DFT results

bare (0001)-oriented Ru, band of the symmetric C-H stretch of CH3 bonded to three Ru (one mode per cell) at the reacting site before the step Me* + H* → CH4 (earlier: CH4 dissociates at a bond to H), computational cell 1.0 nm² in area | r²SCAN+rVV10 (remark: such values missed their lab check in r2SCAN+rVV10) | wave number (harmonic): 2739 cm⁻¹ | ν_anh (Morse estimate): 2589 cm⁻¹ | harmonic wavenumber after deuteration (H → D): 1973 cm⁻¹
aqueous cleavage of the Si-N bond of Si(NHSiH3)2F-NHSiH3 (a cluster model of silicon nitride) by H2O2 (keeping its O-O bond), 3 added explicit waters, c(etchant) = 1 mol/L, along the associative path | ωB97M-V/C-PCM//B3LYP-D4 (remark: this method missed its lab check; the change with temperature is unreliable; ωB97M-V's Si-N barriers are far below those from measured etch rates) | log₁₀(k_TST/s⁻¹) per bond (80 °C, [etchant] = 1 M): -0.9
the reaction SiI2CH3* → CH3* + SiI2* on Si-terminated PtSi(011) (axes b < a < c) | rev-vdW-DF2 (remark: this method missed its lab check) | activation energy from the adsorbed reactant: 1.27 eV
SiO2/Si0.75Ge0.25(001) system with the in-plane lattice parameter fixed to that of Si, interstitial H (charge -1; 0.5 Å into the Si0.75Ge0.25 from the interface; nearest its centre are H at 0.0 Å, Si at 1.5 Å and H at 2.3 Å) in a stack | PBEsol on HSE06 geometries (remark: atoms' shifts narrowly missed their lab check; one small model of the interface; the alloy is an ordered stand-in) | defect-induced initial-state O 1s core-level shift for one atom 2.9 Å from the defect center: -0.26 eV | defect-induced initial-state O 1s core-level shift for one atom 3.0 Å from the defect center: -0.35 eV | defect-induced initial-state Si 2p core-level shift for one atom 3.0 Å from the defect center: -0.25 eV | defect-induced initial-state Si 2p core-level shift for one atom 3.2 Å from the defect center: -0.25 eV | defect-induced O 1s BE shift without final-state effects (mean of 2 atoms 3.8 Å from the defect center): -0.25 eV | defect-induced initial-state Si 2p core-level shift for one atom 3.9 Å from the defect center: -0.29 eV
CH2NCH2* decomposition to CH2NCH* + H* over Mo/N-terminated β-Mo2N(001) | rev-vdW-DF2 (remark: not checked against measurements; the program warned about an electronic state) | reaction energy with each species adsorbed separately: -0.16 eV
one Mg atom on free-standing pristine monolayer 1T-HfSe2 | RPBE on r²SCAN+rVV10 geometries (remark: the same calculation in r2SCAN+rVV10 missed its lab check; may not be converged) | depth of the deepest binding site below the free-atom energy (positive if bound): 0.79 eV | energy at the top of the pass-through barrier, relative to the atom far from the sheet: 1.81 eV
gaseous Ru(chd)(CO)2⁺, doublet, cation of: dicarbonyl(1,3-cyclohexadiene)ruthenium | ωB97X-D3(BJ) | shortest distance from the central ruthenium atom to a ligand carbon atom: 1.946 Å | max. central atom-ligand distance d(Ru-C): 2.302 Å | C–Ru–C angle: 93 ° | C-Ru-chd angle: 133 degrees
Yb-doped m-Hf0.5Zr0.5O2 (P21/c), 6.25 cat% Yb, with 1.56% compensating O vacancies, fully relaxed, single Hf15Zr15Yb2O63 SQS | r2SCAN (remark: not checked against measurements) | smallest of the three pseudocubic lattice parameters: 5.154 Å | length of the middle pseudocubic axis: 5.205 Å | long-axis lattice parameter of the pseudocubic cell: 5.327 Å
Si(NH2)2(OH)-NHSiH3 + HF reaction in water (Si–N bond breaking, silicon nitride cluster model), 3 added explicit waters, c(etchant) = 1 mol/L, along the associative path | ωB97M-V/C-PCM//B3LYP-D4 (remark: this method missed its lab check; in ωB97M-V/SMD it lies below a neighboring minimum, so is no barrier from that side) | Gibbs energy ΔG of transition state 2 (transfer of hydrogen) relative to the infinitely separated reactants at 25 °C: 0.6 kJ mol⁻¹ | relative Gibbs energy of TS5 (H transfer, 25 °C, separated reactants = 0): -14.4 kJ mol⁻¹ | Gibbs energy of the seventh transition state relative to the separated reactants (Si-N breaks, 25 °C): -1.1 kJ/mol
Rh (space group Fm-3m, No. 225), atomic oxygen adsorbed on the (111) surface, unreconstructed vicinal (332), close-packed B-type steps (triangular microfacet), terrace width 12.3 Å, one O per 8.0 Å of step length, O in an fcc site at the step, bound to 2 terrace and 1 step-foot Rh | PBEsol (remark: not checked against measurements; on a coarse k-mesh; may be a saddle) | E − E(most stable step site): 0.58 eV
the aqueous cleavage of the Ga-O bond of GaF2(H2O)-OGa(OH)2(H2O) (a cluster model of Ga2O3) by F⁻, 3 further explicit waters, etchant at 1 mol/L, a path on which the metal first binds the new group | PBE0-D3(BJ)/SMD//B3LYP-D4 (remark: this method missed its lab check; the change with temperature is unreliable; the metal has fewer neighbors than in many solids, so may react far more easily than its film; the metal may hold too few waters; ωB97M-V's barriers on metals are below measured ones; forms with a further bridge, which can be much lower, were left out) | log₁₀(k_TST/s⁻¹) per bond (80 °C, [etchant] = 1 M): 8.9
coincidence interface of C54 TiSi2(001) with bcc Ta(110), matched at 6:15 surface cells, rotated by 10.7°, Ta strained by 1.6% and 0.2%, with a the shortest axis and c the longest | r2SCAN (remark: an idealized interface) | shortest distance between silicon and tantalum atoms on opposite sides of the interface: 2.52 Å | shortest distance between titanium and tantalum atoms on opposite sides of the interface: 2.63 Å
ScBr3 + BH3 → ScHBr2 + BH2Br (gas-phase ligand exchange) | CCSD(T)//ωB97X-D3(BJ) (remark: not checked against measurements) | molar reaction enthalpy Δ_rH at T = 298 K: 137.9 kJ mol⁻¹
ZrO2 (space group P42/nmc, No. 137), H incorporated on the O sublattice (H_O), Δμ_i = 0 for all elements, relative to the elemental phases | rev-vdW-DF2 with HSE06 band edges (remark: not checked against measurements) | formation energy with the Fermi level at midgap: 2.99 eV | most stable charge state with the Fermi level at midgap: 3 e
NiSi (space group Pnma, No. 62), suspended (100)-oriented film, 0.77 nm in thickness,, 12 atomic planes, both sides ending in Si 0.87 Å above the adjacent Ni plane as cut, ordered O overlayer adsorbed on the upper side at 5.4 atoms nm⁻², current in the [010] direction at 300 K | r2SCAN (remark: not checked against measurements) | ballistic conductance divided by width (G_b/W): 6.55 G₀/nm | Sharvin conductance per unit area: 0.661 ×10¹⁵ S/m² | ballistic conductance per unit area normalised by its bulk value: 1.17 | conductivity normalised by its bulk value at the same constant τ: 0.813 | ballistic conductance ratio G/G_clean (same crystallographic direction): 1.01
GaN (wurtzite), Y content 25% of cation sites, fully relaxed, single Ga36Y12N48 SQS | r²SCAN+rVV10 | mean net Bader charge of Ga: 1.63 e | mean net Bader charge of Y: 1.99 e | mean net Bader charge of N: -1.72 e